Computed values

(100)-oriented silicon with 10.2 × 10¹⁴ chlorine atoms/cm² added to its bare p(2×2) asymmetric-dimer surface, one impact of a neutral 35 eV Ar atom, normal incidence, aim point 0.1 Å from the highest-lying Si, line–atom distances 1.85 Å (Cl, 1.0 Å above top) and 0.10 Å (Si, at top), 0 K slab
functional: r2SCAN molecular dynamics
remark: one trajectory, not a mean
kinetic energy of the atoms that stay (at the run's end, after 671 fs): 6.24 eV
gain in potential energy (at the run's end, after 671 fs): 10.46 eV
energy carried off by the damping that stands for the surrounding solid (at the run's end, after 671 fs): 14.51 eV

W(110) without adsorbates, one impact of a neutral 50 eV Ar atom, incidence angle 55° from the surface normal, impact parameters 1.26 and 1.01 Å to two top-layer W atoms, slab at 0 K
functional: r2SCAN molecular dynamics
remark: one trajectory, not a mean
kinetic energy of the atoms that stay (at the run's end, after 169 fs): 3.96 eV
gain in potential energy (at the run's end, after 169 fs): 4.79 eV
energy carried off by the damping that stands for the surrounding solid (at the run's end, after 169 fs): 2.28 eV